First-principles data

| Crystal | Space group | System | Theory | Remark | Migration energy at -2% biaxial strain in the (111) plane for the most favorable orientation [eV] |
|---|---|---|---|---|---|
| aluminum | Fm-3m | Mn–vacancy pair moving on the Al sublattice, path: the lowest for long-range travel | PBEsol | a rival form or path lies close; it may have changed its form; this method missed its lab check | 1.432 |